DFT results

Formula & Case & Method & Remark & ¹⁷O NMR quadrupolar coupling parameter C_Q [MHz] \\
\hline
non-crystalline In–Ga–Zn oxide with [In]:[Ga]:[Zn] = 4:2:3 & O atom (bonded to 1 In, 1 Ga and 1 Zn at 1.80 to 2.12 Å), sample 6, generated by quenching, no defect introduced & HSE06 on r2SCAN geometries & such values missed their lab check; a learned potential made the glass & 4.01 \\